Computed values

BeB<sub>2</sub>O<sub>4</sub> in Pc, no. 7 by DD-r²SCANH → calculated band gap 12.6 eV
ZnSb<sub>2</sub> in P4<sub>1</sub>2<sub>1</sub>2, no. 92, temperature: 600, carriers: electrons, doping: 19 by strained cells' stresses (r²SCAN+rVV10) → longitudinal modulus, as AMSET was given it 80 GPa
Y<sub>6</sub>CaSbS<sub>7</sub> in F-43m, no. 216 by DFT (r2SCAN) → volume 24 Å³/atom
AlSrSi in P-6m2, no. 187 by DFT (r2SCAN) → bulk modulus 56 GPa